Computed values

At the DFT (LDA) level, Nb₃Ti₅C₈ (R3m, #160) shows an electronic DOS in a window of about ±0.4 eV centered on the Fermi energy of 0.279 states/eV per atom.
According to DFT (LDA), Cu₃PSe₄ (copper selenophosphate) (P4̄3m, #215) has an electronic DOS in a window of about ±0.4 eV centered on the Fermi energy of 0.387 states/eV per atom.
According to N12, HfNiSb (Pmma) (remark: doubtful: the average over energy may be far from the value at the Fermi level itself, and can even change the other way) has an electronic DOS in a window of about ±0.4 eV centered on the Fermi energy of 0.613 states/eV per atom.
According to DFT (r2SCAN), a neutral vacancy on the C sublattice (V(C)) (site 6 of 7) in Hf₄Nb₂TiC₇ (Imm2, #44) (28-atom host supercell) has an electronic DOS in a window of about ±0.4 eV centered on the Fermi energy of 0.228 states/eV per atom.
At the DFT-PBEsol level, Pb substituting for Pt (next to 4 Mn, 6 Ni and 2 Pt) in MnFePt2Ni4 (Pmm2) (1 in 8) shows an electronic DOS in a window of about ±0.4 eV centered on the Fermi energy of 0.753 states/eV per atom, a spin polarization near EF of -24.66 % and a largest local magnetic moment (spin contribution) of 3.507 Bohr magnetons.
At the mBEEF level, Y substituting for Ta (site 3 of 3) in TaSe2 (P-6m2) (25% Y) shows an electronic DOS in a window of about ±0.4 eV centered on the Fermi energy of 0.704 states/eV per atom.
At the mBEEF level, Mg₂YSnN (P4/mmm, #123) shows an electronic DOS in a window of about ±0.4 eV centered on the Fermi energy of 0.084 states/eV per atom.
According to SOGGA, P substituting for Se (P(Se)) (site 3 of 3) in WSe₆ICl₆ (P1̄, #2) (1 in every 12 substituted) has an electronic DOS in a window of about ±0.4 eV centered on the Fermi energy of 0.531 states/eV per atom.
At the SG4 level, neutral interstitial Ca (Caᵢ) in Ca₂Ir₄ZnP₃ (P4̄m2, #115) (30-atom host supercell) shows an electronic DOS in a window of about ±0.4 eV centered on the Fermi energy of 0.374 states/eV per atom.
According to hybrid DFT (HSE06), a neutral W-on-Mo antisite in Nb2WMo (P4/mmm) (32-atom cell) has an electronic DOS in a window of about ±0.4 eV centered on the Fermi energy of 0.596 states/eV per atom.
According to hybrid DFT (HSE06), Y₂VIr₃ (R3̄m, #166) has an electronic DOS in a window of about ±0.4 eV centered on the Fermi energy of 0.449 states/eV per atom.
According to HISS, a neutral C interstitial in Zr3Co2Cu3 (P31m) (24-atom cell) has an electronic DOS in a window of about ±0.4 eV centered on the Fermi energy of 0.435 states/eV per atom.